Task: estimate the DFT (r2SCAN) result for Nb4Ir3Pt [#10] (at a pressure of 5 GPa).
Answer: longest distance from Pt to its first shell of neighbours 2.835 Å and change in volume -1.781 %

Q: What does DFT (r2SCAN) give for CrPt [Pmma] (-1% biaxial strain in the (001) plane)?
A: The longest distance from Pt to its first shell of neighbours is 2.781 Å and the strain normal to the (001) plane is 0.665 %.

Q: What does DFT (r2SCAN) give for SnPtO4 [#65] (biaxial ε∥ = +1.5%, (100) plane)?
A: The longest distance from Pt to its first shell of neighbours is 2.042 Å and the strain normal to the (100) plane is -0.496 %.

Q: What does DFT (r2SCAN) give for Pt2CoNiAl6 [Pm] (+4.5% biaxial strain in the (001) plane)?
A: The longest distance from Pt to its first shell of neighbours is 3.020 Å and the strain normal to the (001) plane is -3.074 %.

Task: estimate the r2SCAN+D3(BJ) result for PtS2Cl6 [#2] (at a pressure of 4 GPa).
Answer: longest distance from Pt to its first shell of neighbours 2.295 Å and change in volume -14.13 %

Task: estimate the DFT (r2SCAN) result for W2Pt4Ni3 [#12] ([100] axis strained uniaxially by +1.2%).
Answer: longest distance from Pt to its first shell of neighbours 2.800 Å and mean transverse strain -0.399 %

Q: What does DFT (r2SCAN) give for Pt3Ni5Ge3Si5 [#8] (at a pressure of 6 GPa)?
A: The longest distance from Pt to its first shell of neighbours is 2.829 Å and the change in volume is -3.208 %.

Task: estimate the DFT (PBEsol) result for ordered PtS1.5Te0.5 [#2] (at a pressure of 2 GPa).
Answer: longest distance from Pt to its first shell of neighbours 2.628 Å and change in volume -5.640 %

Task: estimate the DFT (r2SCAN) result for Nb4CoPt3Al4 [#6] ([010] axis strained uniaxially by -0.8%).
Answer: longest distance from Pt to its first shell of neighbours 2.542 Å and mean transverse strain 0.341 %

Q: What does DFT (r2SCAN) give for PtCuAl [#74]?
A: The longest distance from Pt to its first shell of neighbours is 3.065 Å.

Q: What does DFT (PBEsol) give for Co2Pt5Ni3 [#12] (biaxial ε∥ = -0.8%, (001) plane)?
A: The longest distance from Pt to its first shell of neighbours is 2.674 Å and the strain normal to the (001) plane is 0.756 %.

Q: What does DFT (r2SCAN) give for Co3PtCu4 [#10] (biaxial ε∥ = +0.8%, (001) plane)?
A: The longest distance from Pt to its first shell of neighbours is 2.663 Å and the strain normal to the (001) plane is -1.286 %.

Q: What does DFT (r2SCAN) give for Mo2W2PdPt7 [Pmm2] (-1.5% biaxial strain in the (001) plane)?
A: The longest distance from Pt to its first shell of neighbours is 2.853 Å and the strain normal to the (001) plane is 1.129 %.

Task: estimate the DFT (r2SCAN) result for PtPdGe2 [#31] (biaxial ε∥ = -0.75%, (001) plane).
Answer: longest distance from Pt to its first shell of neighbours 3.011 Å and strain normal to the (001) plane 0.799 %

Task: estimate the DFT (r2SCAN) result for Ca2PtRhSi2 [P21/m] (+1.5% biaxial strain in the (001) plane).
Answer: longest distance from Pt to its first shell of neighbours 3.200 Å and strain normal to the (001) plane -0.992 %

Q: What does hybrid DFT (HSE06) give for Ca2PtO4 [#65] (at a pressure of 6 GPa)?
A: The longest distance from Pt to its first shell of neighbours is 2.040 Å and the change in volume is -4.990 %.